At the MS-B86bl level, rhombohedral Zn17Ce2 in R-3m, #166 shows a net magnetization of 0.09 Bohr magnetons per atom.
According to DFT-r2SCAN, RbCuC2 in P4/mmm has a formation energy per atom of 0.18 eV/atom.